First-principles data

Crystal & Space group & System & Method & Result \\
\hline
NaAuSe2 & P21/c & (100) surface, 13.6 Å film & r2SCAN & mean distance to the nearest neighbour 2.599 Å; distance between the film's outermost nuclei 12.47 Å; shortest distance between two atoms 2.487 Å \\
Mg$_2$Cu$_2$HfSiO$_8$ & C2/m & - & PBEsol+DMFT & largest lasting moment of a d shell in the paramagnet 0.958 μB; largest instantaneous moment of a d shell 0.984 μB \\